Simulation summary

compound & space group & case & functional & remark & result \\
\hline
Ba$_{3}$SiO$_{5}$ & I4/mcm, no. 140 & - & r2SCAN meta-GGA & - & position of the strongest infrared absorption band 875 1/cm; intensity of the strongest IR band 1579 km/mol; total infrared absorption intensity 6045 km/mol; frequency of the highest polar LO mode 953 1/cm \\
MgAl$_{2}$Te$_{4}$ & I$\bar{4}$2m, no. 121 & - & r2SCAN+rVV10 & - & rms displacement of Mg along c at 298 K 0.125 angstrom; 298 K rms displacement ⟨u_⊥c²⟩^(1/2) of magnesium atoms 0.134 angstrom; rms displacement of Al along c at 298 K 0.123 angstrom; 298 K rms displacement ⟨u_⊥c²⟩^(1/2) of aluminum atoms 0.114 angstrom; rms displacement of Te along c at 298 K 0.117 angstrom; 298 K rms displacement ⟨u_⊥c²⟩^(1/2) of tellurium atoms 0.116 angstrom \\
CsB$_{3}$O$_{5}$ & P2$_{1}$2$_{1}$2$_{1}$, no. 19 & hole transport & r2SCAN with spin–orbit coupling & The holes are so heavy that they may hop rather than move in bands, which the calculation assumes & Seebeck coefficient at 300 K and a carrier concentration of 1e+18 cm⁻³ 749 uV/K; Seebeck coefficient at 300 K and a carrier concentration of 1e+19 cm⁻³ 551 uV/K; Seebeck coefficient at 300 K and a carrier concentration of 1e+20 cm⁻³ 353 uV/K; Seebeck coefficient at 300 K and a carrier concentration of 1e+21 cm⁻³ 161 uV/K \\
Ba$_{2}$Si$_{3}$O$_{8}$ & P2$_{1}$, no. 4 & n-type carriers & r2SCAN with spin–orbit coupling & - & peak thermoelectric power factor per relaxation time at 300 K 2.9 ×10¹⁰ W/(m K² s); peak thermoelectric power factor per relaxation time at 600 K 7.9 ×10¹⁰ W/(m K² s); peak thermoelectric power factor per relaxation time at 900 K 12 ×10¹⁰ W/(m K² s) \\